Computed values

trigonal VMoC (space group P3m1) was studied in r2SCAN meta-GGA, where its E_f equals -0.35 eV/atom.
triclinic CuNbO3F (space group P-1) was studied in r2SCAN+U, where its E_f equals -2.38 eV/atom.
tetragonal Zr2NiGa8 (space group P4/mmm) was studied in r2SCAN meta-GGA, where its E_f equals -0.45 eV/atom.
Within r2SCAN meta-GGA, tetragonal Ba3Zr2O7 (space group I4/mmm) is found to have an E_f of -3.47 eV/atom.
rhombohedral Li3Ga2 (space group R-3m) was studied in r2SCAN+rVV10, where its E_f equals -0.35 eV/atom.
monoclinic RhPt2Bi4 (space group C2/m) was studied in r2SCAN meta-GGA, where its E_f equals -0.26 eV/atom.
Within r2SCAN meta-GGA, LaPtGa (space group Pnma) is found to have an E_f of -1.12 eV/atom.
Within r2SCAN meta-GGA, orthorhombic Ti3MoGa2 (space group Cmmm) is found to have an E_f of -0.49 eV/atom.
monoclinic MnPt5 (space group C2/m) was studied in r2SCAN meta-GGA, where its E_f equals -0.32 eV/atom.
K7Ca8Bi8MgCl48 (space group P1) was studied in HSEsol, where its E_f equals -1.80 eV/atom.
Within r2SCAN+rVV10, tetragonal Cs2NbSCl5 (space group I4mm) is found to have an E_f of -1.93 eV/atom.
Within r2SCAN meta-GGA, hexagonal Ta2GaN (space group P6_3/mmc) is found to have an E_f of -0.71 eV/atom.
orthorhombic Y2ZnS4 (space group Pnma) was studied in r2SCAN+rVV10, where its E_f equals -1.99 eV/atom.
Within r2SCAN+rVV10, cubic ScCo3C (space group Pm-3m) is found to have an E_f of -0.18 eV/atom.
Within r2SCAN+rVV10, orthorhombic Cd2ZnS3 (space group Imm2) is found to have an E_f of -0.84 eV/atom.
orthorhombic GdNi2Sn (space group Pmma) was studied in r2SCAN meta-GGA, where its E_f equals -0.48 eV/atom.